Simulation summary

Formula  Functional  Shortest distance across [Å]  Interface dipole [eV]
Pm-3m ScAl3(111) on I4/mmm Ba2HfS4(001)  r²SCAN+rVV10  2.33  1.64